DFT results

1. CuAl2-type CuIn2 (I4/mcm, no. 140), shear strain of +4.5% between the [001] and [100] directions: r2SCAN (remark: without LO-TO splitting) highest Γ-point phonon frequency 167 1/cm
2. IrRhZnGa (F-43m), +1.5% biaxial strain in the (110) plane: HSE06 mean atomic volume 13.7 A^3/atom